r²SCAN gives SrAl2(PO4)2F2 (P212121) a bulk elastic modulus of 116 GPa.

r²SCAN+rVV10 predicts that C₁₂H₁₄N₂OS (P1̄) has a bulk elastic modulus of 12 GPa.

r²SCAN predicts that Ti₃Rh₄In (R3̄m) has a bulk elastic modulus of 177 GPa.

r²SCAN gives YRuIrGa₂ (I4̄m2) a bulk elastic modulus of 137 GPa.